Computed values

Formula	Symmetry	System	Functional	Result	experimental value
Sc2Ni6B	#225	-	r2SCAN meta-GGA	D_calc 7.10 g/cc; energy above the convex hull of competing phases -16 meV atom⁻¹; atomisation energy per atom 5.17 eV per atom; N(EF) 0.53 per eV per atom	-
K2AgCuF6	#225	-	r2SCAN meta-GGA	D_calc 4.13 g/cc; atomisation energy per atom 3.62 eV per atom	-
Tl2Zn3Se4	#72	-	r2SCAN meta-GGA	D_calc 6.62 g/cc; atomisation energy per atom 2.75 eV per atom	-
Cr2BeP	#11	without spin polarization	r2SCAN meta-GGA	D_calc 5.78 g/cc; atomisation energy per atom 3.67 eV per atom; N(EF) 0.95 per eV per atom	-
FrAtBr	#99	-	r2SCAN meta-GGA	D_calc 4.90 g/cc; energy above the convex hull of competing phases 34 meV atom⁻¹	-
C2H3O2Cl	P21	-	r2SCAN+D4	D_calc 1.50 g/cc; energy above the convex hull of competing phases 416 meV atom⁻¹	-
Ti2CP	#194	-	r2SCAN meta-GGA	D_calc 4.57 g/cc; atomisation energy per atom 6.22 eV per atom; N(EF) 0.61 per eV per atom	-
KAg3O2	#72	-	r2SCAN meta-GGA	D_calc 6.03 g/cc; energy above the convex hull of competing phases 16 meV atom⁻¹; atomisation energy per atom 3.03 eV per atom	-
CsI2Br	#62	-	r2SCAN+rVV10	D_calc 4.55 g/cc; energy above the convex hull of competing phases -16 meV atom⁻¹; atomisation energy per atom 2.35 eV per atom	-
C10H10O4S2	P-1	-	r2SCAN+D4	D_calc 1.56 g/cc; energy above the convex hull of competing phases 161 meV atom⁻¹	-
Cs2RbHgF5	P4mm	-	r2SCAN meta-GGA	D_calc 5.15 g/cc; energy above the convex hull of competing phases 30 meV atom⁻¹; atomisation energy per atom 3.26 eV per atom	-
Gd2S3	Pnma	-	r2SCAN+rVV10	D_calc 6.21 g/cc; energy above the convex hull of competing phases -48 meV atom⁻¹; atomisation energy per atom 5.95 eV per atom	density = 6.15 g/cm³ (orthorhombic)
Ba2CoFeO6	#164	-	r2SCAN+U	D_calc 6.05 g/cc; energy above the convex hull of competing phases 0 meV atom⁻¹	-
Si3O4F4	#5	-	r2SCAN meta-GGA	D_calc 2.24 g/cc; energy above the convex hull of competing phases 6 meV atom⁻¹; atomisation energy per atom 5.81 eV per atom	-
Li5CuS3	#129	-	r2SCAN meta-GGA	D_calc 2.39 g/cc; energy above the convex hull of competing phases 20 meV atom⁻¹; atomisation energy per atom 3.57 eV per atom	-
MoPtSi	#189	-	DFT (PBE)	D_calc 11.96 g/cc; energy above the convex hull of competing phases 81 meV atom⁻¹; atomisation energy per atom 5.93 eV per atom; N(EF) 0.77 per eV per atom	-